Simulation summary

1. ZnMg2S2Se (space group Cmc21, no. 36), (100) face, 6.0 Å thick: HSE06 γ_surf 0.6 J/m²
2. InZnLaCa (space group F-43m, no. 216), (110) face, 5.3 Å thick: r2SCAN+SOC (remark: doubtful: it includes the strain energy of another functional's geometry) γ_surf 0.8 J/m²
3. Hf2Ge (space group I4/mcm), V substituting for Ge, 1 in 8: HSE06 electronic density of states near the Fermi level (within about 0.4 eV) 0.546 states/eV per atom
4. CuAg8 (space group C2/m, no. 12), (100) face, 8.7 Å thick: PBEsol γ_surf 1.2 J/m²
5. In4Cu2Au, (100)-oriented film, ~11 Å thick, indexed on the ordered crystal's axes, outermost In replaced by Sn: PBEsol electronic density of states near the Fermi level (within about 0.2 eV) 0.419 states/eV per atom
6. Pd2Co2Fe (space group Cm, no. 8): PBEsol cell volume per atom 13 Å^3/atom
7. ZnBa2O3 (space group C2/c, no. 15), Bi substitutional on Zn, 1 out of 4: HSE06 calculated widest DOS gap near the Fermi level E_F 1.891 eV, calculated E_LUMO − E_HOMO 1.236 eV, total magnetization of the cell 1 μ_B, largest local magnetic moment (spin contribution) 0.113 μ_B
8. ZrHf2Al4C6 (space group R-3m, no. 166), neutral H interstitial, 52-atom host supercell, chemical potentials taken from the elemental phases: PET-OMAD-S (machine-learned potential) formation energy -0.2 eV
9. WRh2Co, (100) film, about 8 Å thick ({0001} on the underlying hexagonal axes), with Cu for the outermost Co: PBEsol electronic density of states near the Fermi level (within about 0.2 eV) 0.806 states/eV per atom
10. SnAg2SiTe4 (space group Fmm2, no. 42), Al substitutional on Sn, 1 out of 4: PBEsol ΔE_sub 0.1 eV
11. ZrGe2O6, (10-11)-oriented film, roughly 12 angstroms thick, using the ordered phase's crystallographic axes: HSE06 conduction band minimum below the vacuum level 3.3 eV
12. Bi6AuPd (space group R-3, no. 148), (11-20) face, 3.5 Å thick: HISS (remark: doubtful: it includes the strain energy of another functional's geometry) γ_surf 0.4 J/m²
13. Sc6Sn2Si (space group P31m), Nb substituting for Sc (12-fold site), 1 in 18: PBEsol electronic density of states near the Fermi level (within about 0.4 eV) 1.277 states/eV per atom
14. Au2Rb4O (space group C2/m, no. 12): PBEsol formation enthalpy -0.5 eV/atom
15. Bi3Se4 (space group R-3m), P substituting for Se (6-fold site), 1 in 16: r2SCAN+SOC (remark: doubtful: it includes the strain energy of another functional's geometry) ΔE_sub 0.8 eV
16. Zn2Pd5Mg (space group I4/mmm, no. 139), (100) face, 10.2 Å thick: PBEsol work function Φ 4.6 eV